r2SCAN run on V_O with added H near the a-HfO2/a-InGaZnO4 interface, 1.1 Å into the a-HfO2 from interface 1 (remark: one site in one model; the defect moves or rebonds away from this site; a lower state of another sort isn't counted; a lower structure may be missing; the passivant doesn't stay bonded at the defect; includes a wider rearrangement of the stack; not checked against measurements) finished: E_bind (> 0 if bound) relative to interstitial H 5.6 Å into amorphous HfO2, EF at VBM (a-InGaZnO4) = 0.17 eV, binding energy (positive if bound) relative to interstitial H 5.6 Å into the amorphous HfO2, Fermi level at mid-gap of amorphous InGaZnO4 = 0.17 eV, energy to release H to an interstitial site 5.6 Å into amorphous HfO2, Fermi level at the CBM of amorphous InGaZnO4 = 0.17 eV